{"formula": "Ir(CH2CHCH2)(CO)3* on CO-precovered Ir(211), 7.7 CO nm⁻²", "case": "in-plane cell area 1.82 nm²", "xc": "r²SCAN+rVV10//rev-vdW-DF2", "remark": "the same calculation in rev-vdW-DF2 missed its lab check on clean surfaces; an adsorbed state may be short-lived; it may split as it lands", "adsorption energy (negative if bound) [eV]": -3.43, "change in adsorption energy from the clean surface (positive if weaker) [eV]": 1.28}
{"formula": "Si2N2O", "sg": "Cmc21", "case": "Bi on Si's site, net spin 0 μB at charge -1 and 1 μB at charge -2", "xc": "DD-r²SCAN", "remark": "it has rearranged away from the named sites; one charge is never the lowest (negative U)", "mass-weighted displacement ΔQ between the charge states (-1/-2) [amu^½ Å]": 6.61, "largest displacement of an atom between the charge states (-1/-2) [Å]": 0.42}
{"formula": "reconstructed bare monoclinic HfO2(001) with O then replaced by 2 F at 5.7 per nm²", "case": "recoil ejection of HfF4 from the surface, kick along the outward normal to the entire HfF4 group with the ligands it shares with neighbours, 3 Hf–O and 3 F–Hf surface bonds, Hf 1.69 Å beneath the top atom, cell area 1.06 nm², 0 K", "xc": "r²SCAN", "mean length of its Hf-O bonds to the surface (before the kick) [Å]": 2.23, "mean length of its F-Hf bonds to the surface (before the kick) [Å]": 2.08, "mean Hf-F bond length within the group (before the kick) [Å]": 2.02, "total Bader charge of the group (before the kick) [e]": -0.11, "Bader charge of the kicked Hf (before the kick) [e]": 2.74, "mean Bader charge of the Hf bonded to it (before the kick) [e]": 2.68}
{"formula": "aqueous reaction of HF with the In-silicate model cluster [In(OH)3-OSi(OH)3]⁻ to break the In-O bond", "case": "3 added explicit waters, c(etchant) = 1 mol/L, via initial addition of the new group to the metal", "xc": "PBE0-D3(BJ)/SMD//B3LYP-D4", "remark": "this method missed its lab check; includes the metal's uptake of water; the metal may hold too few waters; forms with a further bridge, which can be much lower, were left out", "Gibbs energy of the first transition state relative to the separated reactants (In-F forms, 25 °C) [kJ/mol]": -9.1, "Gibbs energy of the second transition state relative to the separated reactants (2 H transfers, 25 °C) [kJ/mol]": -8.3, "Gibbs energy of the third transition state relative to the separated reactants (In-O breaks, 25 °C) [kJ/mol]": -6.0}
{"formula": "zinc blende indium phosphide", "case": "complex of Be replacing In and a P-site vacancy (BeIn–VP), charge 0, Cs symmetry, local vibrational mode: the highest of 9", "xc": "RPBE at r²SCAN's lattice", "harmonic wavenumber (64-site cell, one k-point) [cm-1]": 579}
{"formula": "ligand redistribution TaH2Cl3(g) + SiH4(g) → TaH3Cl2(g) + SiH3Cl(g)", "xc": "PBE0-D3(BJ)//ωB97X-D3(BJ)", "remark": "not checked against measurements", "activation enthalpy at 298 K (from separated reactants, singlet path) [kJ/mol]": 69.2}
{"formula": "Zr(N(CH3)2)3 adsorbed on Al-terminated D023-ZrAl3(110)", "xc": "rev-vdW-DF2", "net Bader charge on the adsorbate [e]": -0.41, "work function change on adsorption (one adsorbate per 2.45 nm²) [eV]": -0.77, "highest harmonic wavenumber of the adsorbate [cm-1]": 2992}
{"formula": "OH-terminated amorphous Al2O3 (7.2 OH nm⁻²)", "case": "N atom (bonded to C and W) of intact adsorbed W(NtBu)2(NMe2)2, adsorbed at a surface density of 0.45 × 10¹⁴ per cm²", "xc": "r²SCAN on r²SCAN+rVV10 geometries", "remark": "one small patch, and a learned potential made the glass; the surface is metastable, as it has a lower form; at best metastable, as a reacted form is lower", "Bader charge of N (ground state) [e]": -1.14, "Bader charge of N (with the core hole, counting its charge) [e]": -1.06, "adsorbate's gain of Bader electrons with the core hole (which overstates the charge transfer)": 0.12}
{"formula": "WC (tungsten carbide)", "sg": "P-6m2, #187", "case": "WC-type phase, biaxial tension in (0001), ε_xx = ε_yy, σ_zz = 0, z normal to the plane", "xc": "RPBE", "remark": "not checked against measurements; in r2SCAN an instability sets in before the peak", "ideal biaxial strength (first peak of the true stress) [GPa]": 65.7, "engineering biaxial strain at the peak stress [%]": 18}
{"formula": "Al3Ru2", "sg": "I4/mmm, #139", "case": "bound B–vacancy pair, with the vacancy on the Al site,, most favorable of the nonequivalent Al sites, B surrounded by 4 Ru and 1 Al atoms", "xc": "r²SCAN+rVV10 on rescaled r²SCAN geometries", "remark": "not checked against measurements", "binding energy of interstitial B to the vacancy (positive if they attract, without zero-point energy) [eV]": 3.00, "binding energy of interstitial B to the vacancy (positive if they attract, with zero-point energy from r2SCAN) [eV]": 3.03}
{"formula": "α-tin monoxide", "case": "O-site vacancy (VO), net spin moment: 1 μB for charge +1, 0 μB for charge 0", "xc": "r²SCAN", "remark": "one charge is never the lowest (negative U); this method missed its lab check", "transition level above valence band (+1/0) [eV]": 0.01, "transition level below conduction band (+1/0) [eV]": 0.36}
{"formula": "amorphous gallium zinc oxide with an atomic Ga:Zn ratio of 2:1", "case": "O atom (bonded to 1 Ga and 2 Zn at 1.90 to 1.91 Å), pristine, quenched model 6", "xc": "r²SCAN", "remark": "such values missed their lab check; a learned potential made the glass", "quadrupole coupling C_Q of ¹⁷O [MHz]": 5.62, "field-gradient asymmetry η": 0.13}
{"formula": "diamond cubic silicon", "sg": "Fd-3m, #227", "case": "interstitial C atom (C_i), net spin moment: 0 μB for charge 0, 1 μB for charge -1", "xc": "HSE06", "remark": "such energies were too low in their lab check", "vertical emission energy if radiative (electron capture at charge 0) [eV]": 0.06, "vertical photoionization energy (electron release from charge -1) [eV]": 0.29, "vertical emission energy if radiative (hole capture at charge -1) [eV]": 0.85, "vertical photoionization energy (hole release from charge 0) [eV]": 1.08}
{"formula": "β-Ga2O3", "sg": "C2/m", "case": "Fe on Ga's site next to Zr on Ga's site, charge +1, spin 5/2, on the Ga site with 6 O at a mean 2.00 Å and the Ga site with 6 O at a mean 2.00 Å, about C1 symmetry, nucleus: Ga with 4 O at 1.83 to 1.86 Å, 3.29 Å from the atom with the most spin", "xc": "HSE06", "remark": "the isotropic part lacks core polarization", "isotropic ⁶⁹Ga hyperfine coupling a [MHz]": 5.39, "axial ⁶⁹Ga hyperfine coupling b (A∥ = a + 2b) [MHz]": 0.83}
{"formula": "bare C54-TiSi2(001)", "case": "surface Si atom (bonded to Si and Ti, and to N and Co of the adsorbate; 0.3 Å above the adsorbate-free surface's top heavy atom) beside reacted Co(CO)3(NO) (split into C3CoO3 (on Si and Ti), N (on Si and Ti) and O (on Si and Ti)), coverage 0.64 per nm²", "xc": "PBEsol ΔSCF on r²SCAN+rVV10 geometries", "remark": "its lab check passed, but had no case like this; the thin slab distorts; the surface is metastable, as it has a lower form; other products may be lower", "core-level Si 2p3/2 binding energy (from the Fermi level, calibrated to one measured line) [eV]": 100.25, "core-level Si 2p3/2 binding-energy shift (relative to the substrate's own line) [eV]": 1.09}
{"formula": "bare anatase TiO2(101)", "case": "O atom (bonded to C and Al, and to Ti of the surface) of intact adsorbed AlMe2(OiPr), coverage 0.86 per nm²", "xc": "HSE06 ΔSCF on r²SCAN+rVV10 geometries", "remark": "its lab check passed, but had no case like this", "core-level O 1s binding energy (from the vacuum level of the adsorbate-free surface, calibrated to one measured line) [eV]": 536.80, "core-level O 1s binding-energy shift (relative to the substrate's own line) [eV]": 1.16}
{"formula": "rutile SnO2", "sg": "P42/mnm", "case": "Mo on Sn's site, charge 0, spin 1, about C2h symmetry, nucleus: Sn with 6 O at 2.05 to 2.07 Å, 3.72 Å from the atom with the most spin, mean of 2 alike", "xc": "HSE06", "remark": "the isotropic part lacks core polarization", "isotropic ¹¹⁹Sn hyperfine coupling a [MHz]": -71.5, "axial ¹¹⁹Sn hyperfine coupling b (A∥ = a + 2b) [MHz]": -1.79}
{"formula": "wurtzite aluminum nitride", "sg": "P6_3mc, #186", "case": "complex of Y replacing Al and an Al-site vacancy (YAl–VAl), charge 0, spin 3/2, about Cs symmetry, nucleus: Al with 4 N at 1.82 to 1.89 Å, 3.19 Å from the atom with the most spin, mean of 2 alike", "xc": "DD-PBE0 on HSE06 geometries", "quadrupole coupling eQVzz/h of ²⁷Al [MHz]": 4.30, "net spin on the atom (in its Voronoi cell) [electrons]": 0.001}
{"formula": "adsorbed SiCl3OCH(CH2N(CH3)2)(CH3) on Ni/Si-terminated (010) NiSi (b < a < c)", "xc": "rev-vdW-DF2", "remark": "the surface itself rearranges", "shortest bond from adsorbate N to surface Si [Å]": 2.11, "C-C bond length within the adsorbate [Å]": 1.52, "longest C-N bond length within the adsorbate [Å]": 1.50, "C-O bond length within the adsorbate [Å]": 1.45, "O-Si bond length within the adsorbate [Å]": 1.62, "longest Si-Cl bond length within the adsorbate [Å]": 2.05}
{"formula": "aqueous [CeF2(H2O)7]²⁺", "case": "tricapped trigonal prismatic, singlet", "xc": "B3LYP-D4/C-PCM with no outer waters", "highest harmonic wavenumber [cm-1]": 3836}
{"formula": "AlTa2C", "sg": "P6_3/mmc, #194", "case": "Ir diffusing by the vacancy mechanism, Al-site substitutional–vacancy pair, vacancy also on the Al site", "xc": "r²SCAN", "remark": "not checked against measurements", "solute-vacancy binding energy (positive if they attract) [eV]": -0.04}
{"formula": "overall reaction Mo(C6H6)2(g) + 2 SiH3CH3(g) = MoSi2(s) + 7 C2H2(g) + 5 H2(g)", "xc": "ωB97M-V with measured sublimation enthalpies and rev-vdW-DF2's formation energy of the solid", "remark": "this method missed its lab check", "reaction enthalpy at 298 K [eV]": 12.90}
{"formula": "LiF (100) surface", "case": "ligand transfer F* + BCl3 → Cl* + BFCl2, which hands Cl to a top Li atom (originally bonded to 5 F), surface area of 1.18 nm² per cell", "xc": "RPBE//r²SCAN+rVV10", "remark": "r2SCAN+rVV10 missed its lab check on barriers; a lower path may exist; the saddle may be that of another motion", "activation barrier (from the adsorbed state) [eV]": 0.26, "transition-state energy (relative to the separated reactants) [eV]": 0.42, "reverse barrier (from the adsorbed products) [eV]": 0.39}
{"formula": "diffusion of the Ti self-interstitial along the coincidence interface of C54 TiSi2(001) with Si-terminated 3C-SiC(111)", "case": "matched at 3:7 surface cells, rotated by 10.7°, SiC strained by 1.6% and 1%, with a the shortest axis and c the longest", "xc": "r²SCAN", "remark": "this method missed its lab check; an idealized interface", "migration barrier (along [110]) [eV]": 2.44, "migration barrier (in the plane, perpendicular to [110]) [eV]": 2.44}